Computed values

compound & method & remark & segregation energy from the same defect in bulk NiAl (negative if bound) [eV] \\
\hline
diffusion of the Al self-interstitial along the Σ3 (111)[1-10] symmetric tilt grain boundary in CsCl-type NiAl & PBEsol & not checked against measurements; the defect's lowest form includes an antisite, and might come apart & -4.08 \\